Relaxed structures from a DFT study of Cu substituting for Co at the Σ3 (112)[1-10] symmetric tilt grain boundary in fluorite CoSi2

They can include metastable forms and reference structures, such as a clean host or a free molecule. Learned potentials proposed many of the starting structures, and made any amorphous part.

A periodic cell (Co65CuSi132), relaxed in r2SCAN with the first 27 atoms held:
198
Lattice="11.276 0 0 0 9.2068 0 0 0 24.1439" pbc="T T T"
Si 0.94 2.665 0.966
Si 4.698 2.665 0.966
Si 8.457 2.665 0.966
Co 0.94 4.941 1.145
Co 4.698 4.941 1.145
Co 8.457 4.941 1.145
Si 0.94 7.253 1.174
Si 4.698 7.253 1.174
Si 8.457 7.253 1.174
Si 0.94 2.049 22.768
Si 4.698 2.049 22.768
Si 8.457 2.049 22.768
Si 0.94 6.707 22.861
Si 4.698 6.707 22.861
Si 8.457 6.707 22.861
Co 0.94 4.336 22.952
Co 4.698 4.336 22.952
Co 8.457 4.336 22.952
Si 2.819 5.311 23.992
Si 6.578 5.311 23.992
Si 10.336 5.311 23.992
Co 2.819 7.699 24.004
Co 6.578 7.699 24.004
Co 10.336 7.699 24.004
Si 2.819 0.884 24.141
Si 6.578 0.884 24.141
Si 10.336 0.884 24.141
Co 2.819 1.85 1.998
Co 6.577 1.851 1.998
Co 10.336 1.851 1.998
Si 2.818 8.721 2.092
Si 6.577 8.721 2.092
Si 10.335 8.721 2.092
Si 2.819 4.174 2.206
Si 6.578 4.175 2.206
Si 10.337 4.175 2.206
Si 0.938 1.127 3.186
Si 4.697 1.128 3.186
Si 8.456 1.129 3.188
Co 0.937 8.05 3.245
Co 4.697 8.05 3.245
Co 8.455 8.05 3.245
Si 0.938 5.713 3.266
Si 4.698 5.713 3.266
Si 8.456 5.714 3.267
Si 2.818 2.62 4.248
Si 6.577 2.62 4.249
Si 10.335 2.62 4.248
Co 2.818 4.934 4.343
Co 6.577 4.935 4.345
Co 10.335 4.935 4.345
Si 2.817 7.244 4.341
Si 6.576 7.246 4.343
Si 10.334 7.246 4.343
Co 0.939 1.873 5.346
Co 4.698 1.873 5.346
Co 8.456 1.875 5.349
Si 0.939 4.174 5.416
Si 4.698 4.174 5.416
Si 8.456 4.177 5.418
Si 0.938 8.775 5.414
Si 4.698 8.775 5.414
Si 8.456 8.776 5.415
Si 2.818 1.102 6.435
Si 6.576 1.104 6.436
Si 10.336 1.104 6.437
Si 2.817 5.706 6.505
Si 6.575 5.707 6.507
Si 10.334 5.707 6.507
Co 2.817 8.006 6.508
Co 6.577 8.008 6.513
Co 10.334 8.008 6.513
Si 0.937 2.639 7.524
Si 4.692 2.639 7.524
Si 8.453 2.644 7.525
Co 0.938 4.945 7.598
Co 4.695 4.945 7.598
Co 8.455 4.951 7.601
Si 0.938 7.239 7.594
Si 4.696 7.239 7.594
Si 8.455 7.244 7.604
Co 2.816 1.863 8.607
Co 6.571 1.867 8.608
Co 10.335 1.868 8.608
Si 2.814 8.764 8.644
Si 6.572 8.766 8.65
Si 10.332 8.766 8.65
Si 2.817 4.162 8.661
Si 6.575 4.162 8.662
Si 10.334 4.162 8.662
Si 0.936 1.09 9.648
Si 4.696 1.089 9.649
Si 8.453 1.101 9.632
Si 0.934 5.619 9.759
Si 4.695 5.618 9.759
Si 8.452 5.625 9.761
Co 0.935 8.011 9.817
Co 4.691 8.011 9.817
Co 8.451 8.028 9.836
Si 2.813 7.144 10.682
Si 6.572 7.146 10.688
Si 10.331 7.146 10.688
Si 2.815 2.497 10.759
Si 6.571 2.49 10.776
Si 10.335 2.49 10.777
Co 2.814 4.858 10.881
Co 6.574 4.859 10.875
Co 10.329 4.859 10.875
Co 0.933 1.516 11.939
Co 4.697 1.516 11.94
Co 8.454 1.494 11.917
Si 0.939 3.896 11.924
Si 4.689 3.896 11.924
Si 8.452 3.878 11.929
Si 0.926 8.32 12.037
Si 4.703 8.321 12.036
Si 8.452 8.319 12.065
Si 2.813 6.54 13.023
Si 6.57 6.557 13.037
Si 10.332 6.557 13.037
Si 2.815 1.984 13.202
Si 6.599 1.982 13.235
Si 10.306 1.981 13.235
Co 2.815 4.28 13.243
Co 6.572 4.287 13.22
Co 10.333 4.287 13.22
Si 0.883 0.492 14.104
Si 4.746 0.492 14.103
Co 0.939 7.385 14.066
Co 4.686 7.385 14.066
Co 8.451 7.363 14.073
Si 8.453 0.492 14.16
Si 8.452 5.04 14.281
Si 0.924 5.056 14.279
Si 4.705 5.056 14.279
Cu 2.814 1.151 15.347
Co 6.566 1.166 15.311
Co 10.339 1.166 15.311
Si 6.584 3.511 15.334
Si 10.321 3.511 15.334
Si 2.814 3.567 15.35
Si 2.814 7.998 15.259
Si 6.579 8.082 15.267
Si 10.324 8.082 15.267
Si 0.924 6.583 16.331
Si 4.706 6.583 16.331
Si 8.453 6.586 16.326
Si 8.452 1.962 16.417
Co 0.935 4.272 16.421
Co 4.694 4.272 16.421
Co 8.453 4.273 16.421
Si 0.866 1.995 16.457
Si 4.763 1.995 16.457
Co 2.815 7.333 17.421
Co 6.575 7.332 17.425
Co 10.331 7.332 17.426
Si 6.586 0.424 17.489
Si 10.324 0.424 17.489
Si 2.815 5.036 17.511
Si 6.577 5.029 17.501
Si 10.329 5.029 17.501
Si 2.817 0.404 17.561
Si 0.927 8.092 18.523
Si 4.704 8.092 18.523
Si 8.453 8.099 18.52
Co 0.939 1.195 18.586
Co 4.693 1.195 18.586
Co 8.454 1.196 18.59
Si 0.934 3.506 18.594
Si 4.701 3.506 18.594
Si 8.456 3.497 18.584
Si 2.819 6.557 19.605
Si 6.58 6.555 19.605
Si 10.334 6.554 19.605
Si 2.816 1.964 19.693
Si 6.575 1.959 19.682
Si 10.333 1.959 19.683
Co 2.817 4.25 19.678
Co 6.578 4.251 19.679
Co 10.333 4.251 19.679
Si 0.939 0.43 20.73
Si 4.7 0.43 20.73
Si 8.458 0.431 20.728
Si 0.937 5.037 20.744
Si 4.697 5.038 20.744
Si 8.455 5.037 20.743
Co 0.939 7.328 20.688
Co 4.7 7.329 20.688
Co 8.458 7.33 20.689
Si 2.82 8.102 21.719
Si 6.579 8.102 21.72
Si 10.337 8.102 21.72
Si 2.82 3.573 21.84
Si 6.579 3.572 21.838
Si 10.336 3.572 21.838
Co 2.819 1.173 21.91
Co 6.577 1.175 21.909
Co 10.337 1.175 21.909

A periodic cell (Co65CuSi132), relaxed in r2SCAN with the first 27 atoms held:
198
Lattice="11.276 0 0 0 9.2068 0 0 0 24.1439" pbc="T T T"
Si 0.94 2.665 0.966
Si 4.698 2.665 0.966
Si 8.457 2.665 0.966
Co 0.94 4.941 1.145
Co 4.698 4.941 1.145
Co 8.457 4.941 1.145
Si 0.94 7.253 1.174
Si 4.698 7.253 1.174
Si 8.457 7.253 1.174
Si 0.94 2.049 22.768
Si 4.698 2.049 22.768
Si 8.457 2.049 22.768
Si 0.94 6.707 22.861
Si 4.698 6.707 22.861
Si 8.457 6.707 22.861
Co 0.94 4.336 22.952
Co 4.698 4.336 22.952
Co 8.457 4.336 22.952
Si 2.819 5.311 23.992
Si 6.578 5.311 23.992
Si 10.336 5.311 23.992
Co 2.819 7.699 24.004
Co 6.578 7.699 24.004
Co 10.336 7.699 24.004
Si 2.819 0.884 24.141
Si 6.578 0.884 24.141
Si 10.336 0.884 24.141
Co 2.818 1.851 2
Co 6.577 1.852 2
Co 10.336 1.851 1.999
Si 2.819 8.723 2.091
Si 6.577 8.723 2.09
Si 10.335 8.723 2.091
Si 2.819 4.175 2.206
Si 6.578 4.177 2.207
Si 10.336 4.175 2.206
Si 0.938 1.13 3.19
Si 4.697 1.132 3.19
Si 8.456 1.132 3.19
Co 0.938 8.052 3.244
Co 4.698 8.053 3.244
Co 8.454 8.053 3.244
Si 0.939 5.716 3.265
Si 4.698 5.717 3.266
Si 8.455 5.717 3.266
Si 2.818 2.625 4.249
Si 10.336 2.625 4.249
Si 6.577 2.626 4.25
Co 2.819 4.939 4.343
Co 6.577 4.941 4.346
Co 10.335 4.939 4.343
Si 2.818 7.249 4.338
Si 10.333 7.249 4.338
Si 6.576 7.253 4.345
Co 0.939 1.881 5.35
Co 4.696 1.884 5.351
Co 8.458 1.884 5.351
Si 0.939 4.179 5.416
Si 4.698 4.184 5.419
Si 8.457 4.185 5.419
Si 0.938 8.785 5.411
Si 4.701 8.786 5.411
Si 8.452 8.786 5.411
Si 2.817 1.114 6.444
Si 6.577 1.116 6.437
Si 10.336 1.114 6.443
Si 2.817 5.714 6.504
Si 6.575 5.718 6.507
Si 10.333 5.714 6.504
Co 2.823 8.017 6.502
Co 6.576 8.019 6.517
Co 10.328 8.017 6.502
Si 0.936 2.641 7.533
Si 4.687 2.655 7.527
Si 8.46 2.655 7.527
Co 0.937 4.945 7.595
Co 4.696 4.962 7.601
Co 8.455 4.962 7.601
Si 0.937 7.24 7.562
Si 4.695 7.256 7.603
Si 8.455 7.256 7.603
Co 2.81 1.877 8.623
Co 6.574 1.888 8.604
Co 10.339 1.878 8.623
Si 2.815 8.78 8.636
Si 10.331 8.781 8.636
Si 2.817 4.176 8.666
Si 6.575 4.179 8.666
Si 10.334 4.176 8.666
Si 6.573 8.784 8.65
Si 4.697 1.116 9.637
Si 8.452 1.117 9.636
Si 0.936 1.084 9.693
Si 0.935 5.628 9.756
Si 4.701 5.645 9.757
Si 8.445 5.645 9.757
Co 0.934 7.991 9.754
Co 4.691 8.044 9.834
Co 8.453 8.045 9.834
Si 2.8 7.176 10.681
Si 6.572 7.166 10.693
Si 10.344 7.176 10.68
Si 2.817 2.512 10.786
Si 6.574 2.51 10.777
Si 10.331 2.513 10.785
Co 2.833 4.886 10.881
Co 6.572 4.879 10.883
Co 10.311 4.886 10.882
Co 4.716 1.507 11.924
Co 8.434 1.506 11.924
Si 4.686 3.887 11.937
Si 8.46 3.886 11.938
Si 0.934 3.969 11.883
Si 0.936 8.497 11.93
Co 0.936 1.616 11.979
Si 4.711 8.338 12.06
Si 8.435 8.337 12.06
Si 2.888 6.524 12.988
Si 10.255 6.526 12.987
Si 6.572 6.552 13.038
Si 2.866 1.992 13.246
Si 6.574 1.974 13.247
Si 10.281 1.993 13.246
Co 2.801 4.293 13.238
Co 6.574 4.281 13.217
Co 10.347 4.295 13.239
Cu 0.934 7.392 14.012
Si 0.935 0.597 14.135
Co 4.691 7.367 14.07
Co 8.452 7.367 14.07
Si 4.708 0.499 14.155
Si 8.44 0.499 14.155
Si 0.936 4.976 14.3
Si 4.701 5.033 14.289
Si 8.445 5.033 14.29
Co 2.815 1.155 15.31
Co 6.574 1.164 15.319
Co 10.332 1.156 15.311
Si 6.574 3.497 15.341
Si 2.879 8.104 15.293
Si 6.573 8.084 15.269
Si 10.267 8.105 15.293
Si 2.821 3.491 15.352
Si 10.327 3.491 15.352
Si 4.708 6.577 16.332
Si 8.44 6.577 16.332
Si 0.936 1.965 16.428
Si 4.696 1.958 16.425
Si 8.451 1.958 16.425
Co 0.936 4.279 16.429
Co 4.695 4.268 16.422
Co 8.453 4.268 16.423
Si 0.936 6.566 16.364
Co 2.811 7.325 17.412
Co 6.574 7.328 17.43
Co 10.338 7.325 17.412
Si 2.82 0.431 17.492
Si 6.576 0.426 17.489
Si 10.332 0.431 17.492
Si 2.824 5.019 17.511
Si 6.574 5.024 17.501
Si 10.325 5.019 17.511
Si 0.936 8.1 18.524
Si 4.691 8.095 18.517
Si 8.457 8.095 18.517
Co 0.937 1.192 18.589
Co 4.695 1.191 18.592
Co 8.455 1.191 18.593
Si 0.938 3.495 18.587
Si 4.698 3.491 18.586
Si 8.455 3.491 18.586
Si 2.819 6.553 19.6
Si 6.577 6.552 19.604
Si 10.336 6.553 19.6
Si 2.816 1.956 19.684
Si 6.575 1.954 19.684
Si 10.334 1.956 19.685
Co 2.819 4.246 19.681
Co 6.576 4.246 19.678
Co 10.334 4.246 19.681
Si 0.94 0.428 20.73
Si 4.7 0.427 20.73
Si 8.457 0.427 20.73
Si 0.938 5.034 20.742
Si 4.697 5.034 20.742
Si 8.455 5.034 20.742
Co 0.94 7.326 20.686
Co 4.697 7.326 20.685
Co 8.46 7.326 20.685
Si 2.82 8.1 21.718
Si 6.579 8.099 21.717
Si 10.338 8.1 21.718
Si 2.82 3.57 21.839
Si 6.578 3.57 21.837
Si 10.337 3.571 21.839
Co 2.82 1.172 21.911
Co 6.578 1.172 21.912
Co 10.336 1.172 21.911

A slab (Co65CuSi132), relaxed in r2SCAN with the first 27 atoms held:
198
Lattice="11.276 0 0 0 9.2068 0 0 0 36.63" pbc="T T F"
Si 0.942 2.056 15.955
Si 4.701 2.056 15.955
Si 8.459 2.056 15.955
Co 0.942 4.343 16.138
Co 4.701 4.343 16.138
Co 8.459 4.343 16.138
Si 0.942 6.712 16.061
Si 4.701 6.712 16.061
Si 8.459 6.712 16.061
Si 2.821 5.323 17.182
Si 6.58 5.323 17.182
Si 10.339 5.323 17.182
Co 2.821 7.716 17.198
Co 6.58 7.716 17.198
Co 10.339 7.716 17.198
Si 2.821 0.9 17.333
Si 6.58 0.9 17.333
Si 10.339 0.9 17.333
Si 0.942 2.677 18.299
Si 4.701 2.677 18.299
Si 8.459 2.677 18.299
Co 0.942 4.953 18.475
Co 4.701 4.953 18.475
Co 8.459 4.953 18.475
Si 0.942 7.269 18.515
Si 4.701 7.269 18.515
Si 8.459 7.269 18.515
Co 6.551 4.153 6.522
Co 10.37 4.206 6.489
Si 6.625 6.393 6.548
Si 2.78 6.526 6.533
Si 10.312 6.444 6.557
Cu 4.669 2.631 7.291
Co 4.695 7.257 7.331
Si 4.689 0.286 7.408
Si 0.948 5.014 7.436
Si 4.681 5.011 7.368
Si 8.469 4.972 7.433
Co 0.932 7.305 7.415
Co 8.449 7.301 7.445
Si 0.944 0.37 7.527
Si 8.46 0.367 7.535
Co 6.536 1.231 8.44
Co 2.864 1.222 8.458
Co 10.344 1.221 8.466
Si 2.748 3.471 8.502
Si 2.831 8.119 8.485
Si 6.556 8.118 8.461
Si 10.337 8.12 8.49
Si 6.66 3.485 8.613
Si 10.329 3.469 8.579
Co 4.677 4.218 9.547
Si 4.699 6.534 9.534
Si 0.958 1.945 9.596
Si 8.454 1.948 9.591
Co 0.957 4.261 9.599
Si 0.94 6.559 9.577
Si 8.462 6.551 9.591
Si 4.704 1.922 9.698
Co 8.483 4.268 9.656
Si 2.824 0.433 10.645
Si 6.58 0.433 10.633
Si 10.341 0.444 10.642
Co 2.836 7.324 10.634
Co 6.56 7.329 10.621
Si 2.834 5.02 10.67
Si 6.558 5.025 10.663
Si 10.367 5.035 10.683
Co 10.346 7.339 10.65
Si 0.955 8.102 11.722
Si 4.7 8.095 11.729
Si 8.45 8.098 11.713
Co 0.948 1.184 11.765
Co 4.705 1.17 11.8
Co 8.455 1.184 11.76
Si 0.944 3.485 11.767
Si 4.696 3.485 11.759
Si 8.463 3.479 11.795
Co 6.571 4.248 12.847
Si 2.823 6.553 12.809
Si 6.578 6.555 12.804
Si 10.337 6.553 12.817
Si 2.822 1.946 12.867
Si 6.582 1.946 12.867
Si 10.341 1.945 12.856
Co 2.826 4.246 12.851
Co 10.346 4.247 12.863
Si 0.941 0.434 13.913
Si 4.701 0.427 13.932
Si 8.459 0.433 13.91
Si 0.95 5.035 13.924
Si 4.699 5.035 13.925
Si 8.456 5.033 13.921
Co 0.943 7.327 13.887
Co 4.702 7.322 13.891
Co 8.456 7.327 13.885
Si 2.822 8.105 14.909
Si 6.582 8.106 14.909
Si 10.338 8.107 14.907
Si 2.821 3.574 15.021
Si 6.579 3.576 15.018
Si 10.339 3.575 15.024
Co 2.82 1.178 15.102
Co 6.583 1.179 15.101
Co 10.338 1.181 15.096
Co 2.821 1.869 19.337
Co 6.58 1.869 19.337
Co 10.339 1.869 19.337
Si 2.821 8.741 19.43
Si 6.58 8.741 19.431
Si 10.339 8.741 19.43
Si 2.821 4.192 19.542
Si 6.58 4.192 19.542
Si 10.338 4.192 19.542
Si 0.942 1.147 20.529
Si 4.7 1.147 20.529
Si 8.459 1.147 20.529
Si 0.942 5.734 20.593
Si 4.701 5.734 20.593
Si 8.46 5.734 20.593
Co 0.942 8.07 20.587
Co 4.7 8.07 20.587
Co 8.459 8.07 20.587
Si 2.822 2.645 21.592
Si 6.581 2.645 21.592
Si 10.339 2.645 21.592
Co 2.821 4.964 21.675
Co 6.579 4.964 21.676
Co 10.338 4.964 21.676
Si 2.821 7.269 21.681
Si 6.579 7.269 21.681
Si 10.338 7.269 21.681
Co 0.942 1.9 22.688
Co 4.701 1.901 22.688
Co 8.46 1.9 22.688
Si 0.941 4.193 22.744
Si 4.699 4.193 22.744
Si 8.458 4.193 22.744
Si 0.942 8.809 22.756
Si 4.701 8.809 22.756
Si 8.46 8.809 22.756
Si 2.82 1.143 23.799
Si 6.579 1.143 23.799
Si 10.338 1.143 23.799
Si 2.823 5.733 23.842
Si 6.582 5.733 23.842
Si 10.341 5.733 23.842
Co 2.821 8.044 23.846
Co 6.58 8.044 23.846
Co 10.338 8.044 23.846
Si 0.944 2.656 24.879
Si 4.702 2.656 24.879
Si 8.461 2.656 24.879
Co 0.944 4.951 24.911
Co 4.703 4.951 24.911
Co 8.462 4.951 24.911
Si 0.941 7.252 24.913
Si 4.7 7.252 24.913
Si 8.459 7.252 24.913
Co 2.823 1.887 25.983
Co 6.581 1.887 25.983
Co 10.34 1.887 25.983
Si 2.823 4.196 26.006
Si 6.582 4.196 26.006
Si 10.34 4.196 26.006
Si 2.821 8.79 26.012
Si 6.58 8.79 26.012
Si 10.339 8.79 26.012
Si 0.943 1.137 27.055
Si 4.701 1.137 27.055
Si 8.46 1.137 27.055
Si 0.946 5.714 27.058
Si 4.705 5.714 27.058
Si 8.463 5.714 27.058
Co 0.94 8.015 27.099
Co 4.699 8.015 27.099
Co 8.457 8.015 27.098
Si 2.825 2.679 28.142
Si 6.584 2.678 28.142
Si 10.342 2.678 28.142
Co 2.825 4.985 28.183
Co 6.584 4.985 28.183
Co 10.342 4.985 28.183
Si 2.819 7.227 28.188
Si 6.578 7.227 28.188
Si 10.336 7.227 28.188
Si 0.946 4.136 29.139
Si 4.704 4.136 29.139
Si 8.463 4.136 29.139
Si 0.949 8.849 29.146
Si 4.708 8.849 29.145
Si 8.467 8.848 29.145
Co 0.947 1.869 29.246
Co 4.706 1.869 29.246
Co 8.464 1.868 29.246
Si 2.827 1.104 30.135
Si 6.585 1.104 30.135
Si 10.344 1.104 30.135

A slab (Co65CuSi132), relaxed in r2SCAN with the first 27 atoms held:
198
Lattice="11.276 0 0 0 9.2068 0 0 0 36.63" pbc="T T F"
Si 0.942 2.056 15.955
Si 4.701 2.056 15.955
Si 8.459 2.056 15.955
Co 0.942 4.343 16.138
Co 4.701 4.343 16.138
Co 8.459 4.343 16.138
Si 0.942 6.712 16.061
Si 4.701 6.712 16.061
Si 8.459 6.712 16.061
Si 2.821 5.323 17.182
Si 6.58 5.323 17.182
Si 10.339 5.323 17.182
Co 2.821 7.716 17.198
Co 6.58 7.716 17.198
Co 10.339 7.716 17.198
Si 2.821 0.9 17.333
Si 6.58 0.9 17.333
Si 10.339 0.9 17.333
Si 0.942 2.677 18.299
Si 4.701 2.677 18.299
Si 8.459 2.677 18.299
Co 0.942 4.953 18.475
Co 4.701 4.953 18.475
Co 8.459 4.953 18.475
Si 0.942 7.269 18.515
Si 4.701 7.269 18.515
Si 8.459 7.269 18.515
Cu 2.829 4.089 6.434
Co 6.618 4.153 6.479
Co 10.316 4.153 6.479
Si 6.608 6.399 6.531
Si 10.322 6.398 6.531
Si 2.828 6.508 6.485
Si 0.888 4.958 7.425
Si 4.769 4.959 7.424
Si 8.467 4.96 7.445
Co 0.943 7.252 7.399
Co 4.712 7.253 7.399
Co 8.465 7.275 7.421
Si 0.945 0.328 7.514
Si 4.706 0.328 7.515
Si 8.462 0.349 7.511
Co 2.825 1.177 8.471
Co 6.581 1.201 8.452
Co 10.347 1.2 8.451
Si 2.827 8.084 8.479
Si 6.584 8.096 8.472
Si 10.346 8.095 8.471
Si 2.822 3.394 8.648
Si 6.588 3.451 8.58
Si 10.333 3.45 8.579
Si 0.939 1.931 9.596
Si 4.712 1.932 9.596
Si 8.464 1.941 9.589
Co 0.955 4.247 9.614
Co 4.693 4.248 9.613
Co 8.462 4.249 9.639
Si 0.944 6.541 9.572
Si 4.705 6.541 9.572
Si 8.462 6.542 9.583
Si 2.824 0.426 10.647
Si 6.583 0.433 10.634
Si 10.341 0.433 10.634
Co 2.824 7.319 10.64
Co 6.58 7.328 10.638
Co 10.345 7.328 10.638
Si 2.825 5.021 10.692
Si 6.575 5.021 10.678
Si 10.35 5.022 10.678
Si 0.946 8.099 11.717
Si 4.703 8.099 11.717
Si 8.462 8.098 11.715
Co 0.944 1.181 11.766
Co 4.705 1.182 11.766
Co 8.462 1.181 11.763
Si 0.942 3.481 11.78
Si 4.7 3.482 11.779
Si 8.459 3.476 11.792
Si 2.821 6.55 12.817
Si 6.579 6.551 12.812
Si 10.338 6.551 12.812
Si 2.824 1.946 12.86
Si 6.582 1.945 12.859
Si 10.341 1.945 12.859
Co 2.822 4.244 12.867
Co 6.579 4.246 12.862
Co 10.341 4.246 12.862
Si 0.941 0.434 13.914
Si 4.702 0.435 13.914
Si 8.459 0.433 13.913
Si 0.944 5.035 13.925
Si 4.701 5.035 13.926
Si 8.46 5.034 13.925
Co 0.942 7.329 13.888
Co 4.701 7.329 13.887
Co 8.459 7.328 13.886
Si 2.822 8.107 14.909
Si 6.581 8.107 14.909
Si 10.339 8.107 14.909
Si 2.821 3.573 15.027
Si 6.58 3.574 15.024
Si 10.338 3.574 15.025
Co 2.821 1.179 15.098
Co 6.581 1.181 15.097
Co 10.338 1.181 15.097
Co 2.821 1.869 19.336
Co 6.58 1.869 19.337
Co 10.339 1.869 19.336
Si 2.821 8.741 19.43
Si 6.58 8.741 19.431
Si 10.339 8.741 19.431
Si 2.821 4.193 19.542
Si 6.58 4.192 19.542
Si 10.338 4.192 19.542
Si 0.942 1.147 20.529
Si 4.7 1.147 20.529
Si 8.459 1.147 20.529
Si 0.942 5.734 20.593
Si 4.701 5.734 20.593
Si 8.459 5.734 20.593
Co 0.942 8.07 20.587
Co 4.7 8.07 20.587
Co 8.459 8.07 20.587
Si 2.822 2.645 21.592
Si 6.581 2.645 21.592
Si 10.339 2.645 21.592
Co 2.821 4.964 21.676
Co 6.579 4.963 21.676
Co 10.338 4.963 21.676
Si 2.821 7.269 21.682
Si 6.579 7.269 21.681
Si 10.338 7.269 21.681
Co 0.942 1.9 22.688
Co 4.701 1.9 22.688
Co 8.459 1.9 22.688
Si 0.94 4.193 22.744
Si 4.699 4.193 22.744
Si 8.458 4.193 22.744
Si 0.942 8.809 22.756
Si 4.701 8.809 22.756
Si 8.46 8.809 22.756
Si 2.82 1.143 23.799
Si 6.579 1.143 23.799
Si 10.337 1.143 23.799
Si 2.823 5.733 23.842
Si 6.582 5.733 23.842
Si 10.34 5.733 23.842
Co 2.821 8.044 23.846
Co 6.579 8.044 23.846
Co 10.338 8.044 23.846
Si 0.943 2.656 24.879
Si 4.702 2.656 24.879
Si 8.461 2.656 24.879
Co 0.944 4.951 24.911
Co 4.703 4.951 24.911
Co 8.461 4.951 24.911
Si 0.941 7.252 24.913
Si 4.7 7.252 24.913
Si 8.458 7.252 24.912
Co 2.822 1.887 25.983
Co 6.581 1.887 25.983
Co 10.34 1.887 25.983
Si 2.823 4.196 26.006
Si 6.581 4.196 26.006
Si 10.34 4.196 26.006
Si 2.821 8.79 26.012
Si 6.58 8.79 26.011
Si 10.339 8.79 26.011
Si 0.942 1.137 27.055
Si 4.701 1.137 27.055
Si 8.46 1.137 27.055
Si 0.945 5.713 27.058
Si 4.704 5.713 27.058
Si 8.463 5.714 27.058
Co 0.94 8.015 27.099
Co 4.699 8.015 27.099
Co 8.457 8.015 27.098
Si 2.825 2.679 28.142
Si 6.584 2.678 28.141
Si 10.342 2.678 28.142
Co 2.825 4.985 28.183
Co 6.584 4.985 28.183
Co 10.342 4.985 28.183
Si 2.819 7.227 28.188
Si 6.578 7.227 28.188
Si 10.335 7.227 28.188
Si 0.945 4.136 29.139
Si 4.704 4.136 29.139
Si 8.462 4.136 29.139
Si 0.949 8.849 29.145
Si 4.707 8.849 29.145
Si 8.466 8.848 29.145
Co 0.946 1.869 29.246
Co 4.705 1.869 29.246
Co 8.464 1.868 29.246
Si 2.826 1.104 30.135
Si 6.585 1.104 30.135
Si 10.344 1.104 30.135
